First-principles data

- Ca2Pd3PtAl4 (P-4m2): r2SCAN distance between the nearest palladium and aluminum atoms 2.48 Å, distance between the nearest platinum and aluminum atoms 2.49 Å, distance between the nearest calcium and palladium atoms 3.27 Å
- NaFeAuI5 (C2/c): r2SCAN+U+rVV10 distance between the nearest iron and iodine atoms 2.54 Å, distance between the nearest gold and iodine atoms 2.58 Å, distance between the nearest sodium and iodine atoms 3.18 Å
- AmS (Fm-3m): r2SCAN distance between the nearest americium and sulfur atoms 2.89 Å
- BaMn(PO4)2 (C2/m): r2SCAN+U distance between the nearest phosphorus and oxygen atoms 1.51 Å, distance between the nearest manganese and oxygen atoms 1.85 Å, distance between the nearest barium and oxygen atoms 2.77 Å
- Fe6Si5 (C2/m): r2SCAN Fe–Fe nearest-neighbor distance 2.28 Å, distance between the nearest iron and silicon atoms 2.31 Å
- CrPaF6 (I4/mmm): r2SCAN+U distance between the nearest chromium and fluorine atoms 1.97 Å, distance between the nearest protactinium and fluorine atoms 2.19 Å
- FePt (Pmma): r2SCAN distance between the nearest iron and platinum atoms 2.67 Å
- CaMo3O(PO4)3 (P21/m): r2SCAN+U distance between the nearest phosphorus and oxygen atoms 1.51 Å, distance between the nearest molybdenum and oxygen atoms 1.99 Å, distance between the nearest calcium and oxygen atoms 2.47 Å